DFT results

RPBE predicts that diffusion of the pair of substitutional Cl and a vacancy on Si sites along the coherent interface of C54 TiSi2(001) with O-terminated α-quartz SiO2(0001) (surface unit cell ratio 1:1, rotation angle 0.1°, SiO2 strain -2.9% and -3.4%, axis convention a < b < c) (remark: the same calculation in r2SCAN missed its lab check; an idealized interface) has a segregation energy referenced to the identical defect in bulk TiSi2 (negative values favor segregation) of -3.62 eV.
r2SCAN+rVV10 on rescaled r2SCAN geometries gives an interstitial C atom in nickel monosilicide (NiSi) in Pnma, No. 62 (alternative low-energy site, C coordinated by 4 Si and 2 Ni, host Ni displaced off lattice sites, 0.78 Å from the nearest ideal Ni site) (remark: not checked against measurements) a relative energy E_rel with respect to the site most favoured by r2SCAN (C with 3 Si and 3 Ni neighbours, no zero-point correction) of 0.11 eV.
r2SCAN-D4//ωB97X-D3(BJ) predicts that ScCl3⁻ formation by DEA to ScCl3·THF with loss of THF in the gas phase (thf: tetrahydrofuran) (remark: not checked against measurements) has a 0 K thermochemical limit for the reaction of -0.19 eV.
RPBE//r2SCAN+rVV10 gives the reaction Ga-O-H* + Zr(NMe2)4 → Ga-O-Zr(NMe2)3* + HNMe2 (next cycle's ligand exchange; following O-H* + GaMe3 → O-GaMe2* + CH4 and then O-GaMe2* + H2O → O-GaMe(OH)* + CH4 and then O-GaMe(OH)* + H2O → O-Ga(OH)2* + CH4; the grafted Ga is bonded to one O and one OH of the surface) on hydroxylated α-cristobalite SiO2(101) (single silanols, 4.9 OH/nm²) (simulation cell of area 1.63 nm²) (remark: not checked against measurements; other bonds change too; the starting surface has a lower form) a reaction energy with reactants and products at infinite separation of -0.39 eV, a reaction energy ΔE from non-interacting reactants to adsorbed products, desorption not included of -1.20 eV and a desorption energy E_des of the gaseous product of 0.82 eV.
r2SCAN-D4/SMD//B3LYP-D4 gives the aqueous oxidation of the Si-Si bond of Si(OH)-Si at a corner of a ten-atom cage cut from silicon and capped with H, as on a (111) face (a cluster model of silicon) by H2O2 with NH3 (3 further explicit waters, etchant at 1 mol/L, its parts already together, multistep oxidation) (remark: this method missed its lab check) a Gibbs free energy of the reactant complex relative to the separated reactants at 25 °C of 4.5 kJ mol⁻¹, a free energy of the Si–O bond-forming transition state TS1 relative to the isolated reactants at 25 °C of 39.9 kJ mol⁻¹, a G_rel of the 1st intermediate (adduct, T = 25 °C, referenced to separated reactants) of 26.5 kJ mol⁻¹, a Gibbs free energy of the second intermediate (bond cleaved, new group on the central atom) relative to the separated reactants at 25 °C of 65.2 kJ mol⁻¹ and a Gibbs energy ΔG of the post-reactive complex relative to the reactants at infinite separation (25 °C) of -481.5 kJ mol⁻¹.
LAK on r2SCAN geometries predicts that an In atom (bonded to 4 O; 3.57 Å from the defect) at an O vacancy holding one H (charge +1; as H on metal; the missing O was bonded to 1 In, 1 Ga and 1 Zn; nearest metals Ga at 1.9 Å, Zn at 2.2 Å, Zn at 2.7 Å, In at 3.0 Å and Ga at 3.7 Å) in non-crystalline In–Ga–Zn oxide with [In]:[Ga]:[Zn] = 2:1:2 (remark: such values missed their lab check, which had only other elements; a learned potential made the glass) has a QCC C_Q for In-115 of -198 MHz.
r2SCAN molecular dynamics predicts that the N PKA in boron nitride (BN) in F-43m, No. 216 (primary knock-on atom with 4 bonds to B, initial kinetic energy 29.7 eV, directed along [0.17 -1 0.01], 48° from head-on with a bonded neighbor, aimed 0.6 Å wide of the N atom 3.6 Å ahead, one 184-atom simulation at 0 K) has an excess potential energy over the defect-free crystal at t = 26.17 fs of 25.92 eV, an excess potential energy over the defect-free crystal at t = 40.4 fs of 24.76 eV, an excess potential energy over the defect-free crystal at t = 58.54 fs of 21.12 eV, an excess potential energy over the defect-free crystal at t = 88.59 fs of 21.21 eV and an excess potential energy over the defect-free crystal at t = 130.35 fs of 20.87 eV.
r2SCAN ΔSCF gives a Si atom (bonded to 3 O at 1.65 to 1.70 Å and 2 W at 2.61 to 3.08 Å; 1.1 Å from the defect's centre; 2.4 Å into the amorphous SiO2 from the electrode's outer plane) at an O vacancy (1.7 Å into the amorphous SiO2 from the electrode's outer plane) in a stack of amorphous SiO2 sandwiched between W(110) electrodes with 1.8 additional O atoms/nm² (remark: atoms' shifts narrowly missed their lab check; one small model of the interface; the stack has a lower, rebuilt form; the shift's zero is unsure by a few tenths of an eV; the frozen core made Si's shifts 12% too large in test molecules) a Si 2p binding energy shift with respect to the average in defect-free amorphous SiO2 at 3–5.5 Å from the metal of -1.50 eV.
ωB97M-V/C-PCM//B3LYP-D4 gives cleavage of the Si–O bond in Si(OSiH3)(CH3)2-OSiH3, a molecular model of low-k organosilicate glass, by aqueous H3PO4 + H3O⁺ (3 extra explicit H2O, [preassociated etchant] = 1 M, associative mechanism) (remark: this method missed its lab check; the change with temperature is unreliable) a log10 of the reaction rate per bond in 1/s from the Eyring equation at 80 °C with the preassociated etchant complex at 1 M of -2.2 and a log10 of the reaction rate per bond in 1/s from the Eyring equation at 160 °C with the preassociated etchant complex at 1 M of -1.2.
r²SCAN predicts that an O atom (bonded to 1 In, 1 Ga and 2 Zn; to 1 In, 1 Ga and 3 Zn without the defect; 3.12 Å from the defect) at an O vacancy holding two H (charge +2; as one H on metal and a hydroxyl; the missing O was bonded to 2 In and 2 Zn; nearest metals In at 2.1 Å, In at 2.2 Å, Zn at 2.6 Å, Zn at 3.1 Å and Zn at 3.2 Å) in non-crystalline In–Ga–Zn oxide with [In]:[Ga]:[Zn] = 2:1:3 (remark: not checked against measurements; a learned potential made the glass; without the cell's charged background, about 0.2 eV higher per unit of positive charge; with the core hole its sign may differ) has an O 1s BE shift (initial state only) vs. mean O BE of the defect-free film of 0.60 eV and a change in the atom's initial-state O 1s binding energy on introducing the defect of 0.10 eV.
r²SCAN gives an O atom (bonded to 1 In and 2 Ga; 3.62 Å from the defect) at interstitial H (charge -1; as H on metal; nearest metals In at 1.8 Å, In at 2.0 Å, Ga at 2.8 Å, Ga at 2.8 Å and In at 3.2 Å) in indium gallium oxide (amorphous, 1 In per 5 Ga) (remark: such values missed their lab check; a learned potential made the glass; usually not the lowest form at this charge; includes a lasting rearrangement of the glass) a C_Q (e²qQ/h) of ¹⁷O of 5.25 MHz and an EFG tensor asymmetry of 0.43.
r2SCAN+rVV10 gives a parallel bilayer of H-WTe2 on PtS2 in AbC CaC stacking (sites lettered from the bottom, anions in capitals, strained to a common lattice) (remark: not checked against measurements) an energy relative to AbC AbA stacking of 74.37 meV per unit cell, a distance from the top atomic plane of the lower layer to the bottom atomic plane of the upper layer of 3.950 Å and a change in electrostatic potential from the bottom vacuum to the top vacuum of 127.5 mV.
r2SCAN+rVV10 gives CO on the AlN(0001) surface with 3/4 ML OH and 1/4 ML H2O on the top Al atoms (non-dissociative adsorption, θ = 1.00 nm⁻²) (remark: the slab has an unscreened polarization field; the surface is metastable, as it has a lower form) a distortion energy of the surface on adsorption of 0.03 eV, an E_def(adsorbate) of 0.00 eV, an interaction energy (E_int) of the distorted fragments, adsorbate and surface of -0.20 eV, a nonlocal dispersion component of E_ads of -0.09 eV, a zero-point energy change upon adsorption (ΔZPE) of 0.03 eV and a highest harmonic wavenumber of the adsorbate of 2193 cm⁻¹.
ωB97M-V//ωB97X-D3(BJ) gives the gas-phase dissociative electron attachment e⁻ + ScH(OiPr)2 → ScH(OiPr) + OiPr⁻ (remark: not checked against measurements) a 0 K thermochemical limit for the reaction of 3.36 eV.
r2SCAN-D4//ωB97X-D3(BJ) gives the gas-phase dissociative ionization e⁻ + SeH(OSiMe3) → Se(OSiMe3) + H⁺ + 2 e⁻ (remark: not checked against measurements) a 0 K thermochemical limit for the reaction of 16.51 eV.
HSE06 on r2SCAN geometries predicts that a Ga atom (bonded to 4 O; 4.00 Å from the defect) at an O vacancy (charge +2; the missing O was bonded to 2 In and 1 Ga; nearest metals In at 2.3 Å, Ga at 2.3 Å, In at 2.4 Å, Ga at 3.2 Å and In at 3.4 Å) in indium gallium oxide (amorphous, 3 In per 1 Ga) (remark: such values missed their lab check; a learned potential made the glass; includes a lasting rearrangement of the glass) has a gallium-71 quadrupolar coupling C_Q of 21.4 MHz.